First-principles data

Within SCAN, magnesium tin nitride (MgSnN2) (P3m1, No. 156) is found to have a V/N of 14 Å³/atom. Within GGA-PBEsol, a (100)-oriented surface of Al3AsN2 (Imm2, No. 44) (9.9 Å slab) is found to have a calculated minimum direct band gap of 1.327 eV. Within PBE+U, Mn substituting for Cu in delafossite CuAlO2 (R-3m) (1 in 7) is found to have a total spin magnetic moment of the cell of 4 Bohr magnetons and a maximum site-projected spin moment of 4.204 Bohr magnetons. Fe4Ni (I4/m, No. 87) was studied in GGA-PBEsol, where its formation enthalpy equals 0.0 eV atom⁻¹. A (010)-oriented surface of orthorhombic iron tetraboride (10.5 Å slab) was studied in LDA (remark: doubtful), where its density of electronic states g(E) within roughly 0.2 eV on either side of the Fermi level equals 0.252 states/eV per atom. C3Ge5 (P-43m, No. 215) was studied in GFN1-xTB (tight binding), where its bulk modulus B0 equals 121 GPa. Within GGA-PBE, a (110)-oriented surface of CTaTi (Imma, No. 74) (6.5 Å slab) is found to have a calculated band-gap energy of 0.0 eV. Within GGA-PBEsol, InAlO3 (R32) is found to have a V/N of 11 Å³/atom. The (10-10) surface of wurtzite GaN (P63mc) (8.3 Å film) was studied in Tersoff (force field), where its γ_surf equals 1.8 J m-2. A neutral H interstitial in Sn3SSe5 (P31m) (27-atom cell, from the pure elements) was studied in r²SCAN (remark: doubtful: it includes the strain energy of another functional's geometry), where its ΔEf equals 0.6 eV. Within r2SCAN+D3(BJ), an ultrathin sheet of MoTe4W (Cm, No. 8) (1 layer thick) is found to have a cleaving energy of 0.4 J m-2. Within PBE+D3, a (100)-oriented surface of Mg2N4SiSn (I-4, No. 82) (4.7 Å slab) is found to have an EA of 3.4 eV. Within r²SCAN, a (001)-oriented surface of lithium nitride hydride (Li4NH) (I41/a, No. 88) (4.9 Å slab) is found to have a film thickness measured between the outermost atomic centers of 4.099 angstrom. A (110)-oriented surface of AlCo2Ta (P4/mmm, No. 123) (9.8 Å slab) was studied in r²SCAN (remark: doubtful: it includes the strain energy of another functional's geometry), where its γ_surf equals 2.6 J m-2. A (010)-oriented surface of CoFe3NiPd (Amm2, No. 38) (5.5 Å slab) was studied in EAM (force field), where its γ_surf equals 1.7 J m-2. Within rSCAN, ε-Cu3Sn (Pmmn, No. 59) is found to have a density of electronic states g(E) within roughly 0.4 eV on either side of the Fermi level of 0.254 states/eV per atom.